Computed values

Formula	Symmetry	System	Method	Remark	Result
WTa2N3	R32, No. 155	-	DFT-r2SCAN	doubtful: it includes the strain energy of another functional's geometry	enthalpy of formation -1.0 eV per atom
alpha-SnSe	Pnma	sheet, 2 layers	optB88-vdW	-	CBM effective mass 0.19 m₀
Al2InGa3N6	C2/m	-	PET-OMat-S (machine-learned potential)	-	bulk modulus B0 201 GPa
Si2GeSn (11-20)	P3m1, No. 156	4.1 Å film, hydrogen-capped	MACE-MPA-0 (machine-learned potential)	-	surface energy γ relative to the bulk crystal and gas-phase H2 0.150 J/m²
anti-Ruddlesden-Popper Sr4Sb2O	I4/mmm	-	DFT-PBEsol	-	c13 23.93 GPa; c33 79.86 GPa; c44 25.55 GPa; ν (Hill average) 0.227; polycrystalline longitudinal sound velocity 4.181 km s⁻¹; aggregate shear-wave velocity VS 2.485 km s⁻¹
orthorhombic MgSiN2 (010)	-	13.0 Å film	HSE06@PBE	-	ionisation energy 6.4 eV
Mo3WS8	Pmm2, No. 25	As_S center (site 4 of 4), 1 in 16	SCAN	doubtful: it includes the strain energy of another functional's geometry	substitution energy 2.0 eV
InTe	-	Sb_Te center in a sheet, 1 in 18	DFT-PBE	doubtful: the k-mesh, or the interpolation on it, may be too coarse	work function φ 5.2 eV
Al3CuPtTi (010)	Amm2, No. 38	7.4 Å film	DFT-PBEsol	-	DOS near EF (about ±0.2 eV) 0.629 states/eV per atom
CsI	-	(001) surface slab, about 12 Å thick, with Rb for the outermost Cs	PBE+D3	-	ionisation energy 5.6 eV
chalcopyrite InCuSe2	I-42d, No. 122	Zn_In center, 1 in 8	DFT-PBEsol	-	substitution energy 0.0 eV
anatase HfO2 (100)	I41/amd, No. 141	7.9 Å film	DFT-PBE	-	ionisation energy 6.7 eV
Zn2SeTe	P2	Br substituting for Te (site 1 of 2), 1 in 6	DFT-PBEsol	-	unit-cell edge length a 7.092 Å; unit-cell edge length b 4.040 Å; lattice parameter c 9.434 Å; average distance from the dopant site to its 4 nearest neighbors 2.889 Å; relative variation of the volume per atom -0.400 %
GeSi4	Cm, No. 8	Si_i^0 center, 30-atom cell	DFT-PBE	-	largest displacement magnitude among host-lattice atoms 0.189 Å
Ge5Si7	P1, No. 1	Al_Ge center (site 5 of 5), 1 in 10	DFT-PBEsol	doubtful: it includes the strain energy of another functional's geometry	substitution energy 0.8 eV
Ga4P2AsSb	Cm, No. 8	-	DFT (LDA)	doubtful: the gap is so narrow that the bands may be crossed or inverted	theoretical direct band gap 0.101 eV